## ZnW2O6 in Pmn21
r2SCAN+U results
energy lowering from the trial's own spin structure to the most stable one found, whether collinear or non-collinear: 0.0 meV per magnetic atom
stabilisation energy of non-collinear magnetic order at fixed crystal structure: 0.0 meV per magnetic atom
stabilisation energy of non-collinear magnetic order with respect to the lowest-energy collinear order: 0.0 meV per magnetic atom
noncoplanar stabilization energy relative to the most stable coplanar or collinear spin configuration: 0.0 meV per magnetic atom
EFM − E_min (minimum over collinear and non-collinear orders): 35 meV per magnetic atom
net magnetization μ₀M with unconstrained spin directions: 0.00 T

## Fe2WO6 in Cmc21
r2SCAN+U results
energy lowering from the trial's own spin structure to the most stable one found, whether collinear or non-collinear: 12.3 meV per magnetic atom
stabilisation energy of non-collinear magnetic order at fixed crystal structure: 10.0 meV per magnetic atom
spin-spin angle θij of the nearest noncollinear pair: 104 deg
stabilisation energy of non-collinear magnetic order with respect to the lowest-energy collinear order: 12.3 meV per magnetic atom
noncoplanar stabilization energy relative to the most stable coplanar or collinear spin configuration: 0.0 meV per magnetic atom
EFM − E_min (minimum over collinear and non-collinear orders): 195 meV per magnetic atom

## Ru2SnFe2Mg2O12 in C2/m
r²SCAN results
energy lowering from the trial's own spin structure to the most stable one found, whether collinear or non-collinear: 0.0 meV per magnetic atom
stabilisation energy of non-collinear magnetic order at fixed crystal structure: 0.0 meV per magnetic atom
stabilisation energy of non-collinear magnetic order with respect to the lowest-energy collinear order: 0.0 meV per magnetic atom
noncoplanar stabilization energy relative to the most stable coplanar or collinear spin configuration: 0.0 meV per magnetic atom
EFM − E_min (minimum over collinear and non-collinear orders): 149 meV per magnetic atom
net magnetization μ₀M with unconstrained spin directions: 0.00 T

## SrMnO2 in P3m1
r2SCAN+U results
energy lowering from the trial's own spin structure to the most stable one found, whether collinear or non-collinear: 4.2 meV per magnetic atom
stabilisation energy of non-collinear magnetic order at fixed crystal structure: 5.1 meV per magnetic atom
spin-spin angle θij of the nearest noncollinear pair: 120 deg
stabilisation energy of non-collinear magnetic order with respect to the lowest-energy collinear order: 4.2 meV per magnetic atom
noncoplanar stabilization energy relative to the most stable coplanar or collinear spin configuration: 0.0 meV per magnetic atom
EFM − E_min (minimum over collinear and non-collinear orders): 47 meV per magnetic atom

## LaTaTcO6 in C2/m
r²SCAN results
energy lowering from the trial's own spin structure to the most stable one found, whether collinear or non-collinear: 0.0 meV per magnetic atom
stabilisation energy of non-collinear magnetic order at fixed crystal structure: 0.0 meV per magnetic atom
stabilisation energy of non-collinear magnetic order with respect to the lowest-energy collinear order: 0.0 meV per magnetic atom
noncoplanar stabilization energy relative to the most stable coplanar or collinear spin configuration: 0.0 meV per magnetic atom
EFM − E_min (minimum over collinear and non-collinear orders): 61 meV per magnetic atom
net magnetization μ₀M with unconstrained spin directions: 0.00 T

## Ba2CaIrO6 in Fm-3m
r²SCAN results
energy lowering from the trial's own spin structure to the most stable one found, whether collinear or non-collinear: 0.0 meV per magnetic atom
stabilisation energy of non-collinear magnetic order at fixed crystal structure: 0.0 meV per magnetic atom
stabilisation energy of non-collinear magnetic order with respect to the lowest-energy collinear order: 0.0 meV per magnetic atom
noncoplanar stabilization energy relative to the most stable coplanar or collinear spin configuration: 0.0 meV per magnetic atom
EFM − E_min (minimum over collinear and non-collinear orders): 60 meV per magnetic atom
net magnetization μ₀M with unconstrained spin directions: 0.00 T

## RhFeO3 in P6_3/mmc
r2SCAN+U results
energy lowering from the trial's own spin structure to the most stable one found, whether collinear or non-collinear: 17.8 meV per magnetic atom
stabilisation energy of non-collinear magnetic order at fixed crystal structure: 22.4 meV per magnetic atom
spin-spin angle θij of the nearest noncollinear pair: 120 deg
stabilisation energy of non-collinear magnetic order with respect to the lowest-energy collinear order: 17.8 meV per magnetic atom
noncoplanar stabilization energy relative to the most stable coplanar or collinear spin configuration: 0.0 meV per magnetic atom
EFM − E_min (minimum over collinear and non-collinear orders): 282 meV per magnetic atom

## IrBaO5 in P-1
r²SCAN results
energy lowering from the trial's own spin structure to the most stable one found, whether collinear or non-collinear: 0.0 meV per magnetic atom
stabilisation energy of non-collinear magnetic order at fixed crystal structure: 0.0 meV per magnetic atom
stabilisation energy of non-collinear magnetic order with respect to the lowest-energy collinear order: 0.0 meV per magnetic atom
noncoplanar stabilization energy relative to the most stable coplanar or collinear spin configuration: 0.0 meV per magnetic atom
EFM − E_min (minimum over collinear and non-collinear orders): 30 meV per magnetic atom
net magnetization μ₀M with unconstrained spin directions: 0.00 T